DFT results

Mg2SnSiN4 (I-42m) | DFT-PBEsol | lowest optical phonon at the zone centre (negative if imaginary) 201.1 cm⁻¹ | mean electronic relative permittivity 5.382 | mean lattice thermal conductivity at 300 K 45.37 W/(m K) | lattice thermal conductivity across the c axis at 300 K 48.67 W/(m K) | lattice thermal conductivity along the c axis at 300 K 38.75 W/(m K) | mean lattice thermal conductivity at 300 K with a single isotope of each element 50.40 W/(m K)
NbW₄Mo (No. 2) | hybrid DFT (HSE06) | density of states within about 0.4 eV of the Fermi level 0.315 states/eV per atom
Zr5Co4Cu (P4/mmm) | rev-vdW-DF2 | density of states within about 0.2 eV of the Fermi level 1.141 states/eV per atom
CdZn3Hg2S5Se (Cm) | DFT-PBEsol | formation energy -0.55 eV per atom